First-principles data

Within RPBE, BaRu2P2 in I4/mmm is found to have a formation energy of -0.92 eV/atom.

Within DFT-PBE, SnSi4C5 in I-4m2 is found to have a formation energy of 0.04 eV/atom.

Within PW91, Na3LiBr4 in P-43m is found to have a formation energy of -1.63 eV/atom.

Within rSCAN, Zn3SeTe2 in P-3m1 (remark: doubtful: it includes the strain energy of another functional's geometry) is found to have a formation energy of -0.29 eV/atom.

TlGaPAs in Ima2 was studied in MACE-MPA-0 (machine-learned potential), where its formation energy equals -0.08 eV/atom.

Within r2SCAN+D3(BJ), MgCdZnO3 in Cm (remark: doubtful: it includes the strain energy of another functional's geometry) is found to have a formation energy of -1.92 eV/atom.

Within DFT-PBE, WS3 in P-421m is found to have a formation energy of -0.24 eV/atom.

Within vdW-DF, Zr2NbCN2 in P-3m1 (remark: doubtful: it includes the strain energy of another functional's geometry) is found to have a formation energy of -1.41 eV/atom.

In3GaSe4 in I-42m was studied in DFT-PBE (remark: doubtful: it includes the strain energy of another functional's geometry), where its formation energy equals -0.45 eV/atom.

Na2Li2AsBr in R3m was studied in DFT (LDA), where its formation energy equals -0.94 eV/atom.

La2Pd3IrGe4 in P4mm was studied in PET-MAD-S 1.6 (machine-learned potential), where its formation energy equals -0.90 eV/atom.

Within DFT-r2SCAN, Mg4TiSiO8 in F-43m is found to have a formation energy of -3.08 eV/atom.

Within PBE+U, LiCdCrF6 in P-31c is found to have a formation energy of -2.93 eV/atom.

Sc3InN4 in C2/c was studied in SevenNet-l3i5 (machine-learned potential), where its formation energy equals -1.38 eV/atom.

Cs2SnBrI5 in I4mm was studied in DFT-PBE (remark: doubtful: it includes the strain energy of another functional's geometry), where its formation energy equals -1.10 eV/atom.

Ge3Hf3N8 in Pm was studied in DFT-PBEsol (remark: doubtful: it includes the strain energy of another functional's geometry), where its formation energy equals -0.81 eV/atom.

Ti2CoNiSi2 in Amm2 was studied in MACE-MPA-0 (machine-learned potential), where its formation energy equals -0.80 eV/atom.

Within DFT-PBEsol, Ba3Mn2O8 in R-3m is found to have a formation energy of -2.42 eV/atom.

In2Ga2Se3Te in P3m1 was studied in PBE+D3(BJ), where its formation energy equals -0.45 eV/atom.

Nb2O5 in C2/m was studied in PBE+D2 (remark: doubtful: it relaxed to a cell whose proportions differ from the given one's by over 8%), where its formation energy equals -2.54 eV/atom. In the lab, Nb2O5 (phase not stated) shows a formation enthalpy of -1940 kJ/mol (298 K).

NaAuClI in Pmm2 was studied in SevenNet-0+D3(BJ) (machine-learned potential) (remark: doubtful: it relaxed to a cell whose proportions differ from the given one's by over 8%), where its formation energy equals -0.92 eV/atom.

Within PET-OMat-S (machine-learned potential), ScFePd in Imma is found to have a formation energy of -0.44 eV/atom.

Within DFT-PBE, Pt2SSe3 in P-3m1 (P-3m1 configuration, 25% heteroatomic pairs) (remark: doubtful: it includes the strain energy of another functional's geometry) is found to have a formation energy of -0.34 eV/atom.

Within PBE+U, CsNi4F13 in I-4 is found to have a formation energy of -1.88 eV/atom.

Within DFT-r2SCAN, Mg3Zn5O8 in P3m1 (P3m1 configuration, 25% heteroatomic pairs) (remark: doubtful: it includes the strain energy of another functional's geometry) is found to have a formation energy of -2.14 eV/atom.

Within DFT-PBE, full-Heusler CrRu2Al (remark: not the ground state; doubtful: it includes the strain energy of another functional's geometry) is found to have a formation energy of -0.31 eV/atom.

Within DFT-r2SCAN, Li5NbO5 in C2/m (remark: doubtful: it includes the strain energy of another functional's geometry) is found to have a formation energy of -2.52 eV/atom.

TiNb3O8 in Immm was studied in MACE-MPA-0 (machine-learned potential), where its formation energy equals -2.74 eV/atom.

Ge3S2Se in Immm was studied in DFT-PBE (remark: doubtful: it includes the strain energy of another functional's geometry), where its formation energy equals -0.21 eV/atom.

Within MACE-MPA-0 (machine-learned potential), SrPbSn2O6 in Pmm2 is found to have a formation energy of -1.94 eV/atom.

Within LAK, KLiBi2O6 in R3 (remark: doubtful: it includes the strain energy of another functional's geometry) is found to have a formation energy of -1.26 eV/atom.

Within DFT-PBEsol, RbAgCuBr4 in P42/mmc is found to have a formation energy of -0.74 eV/atom.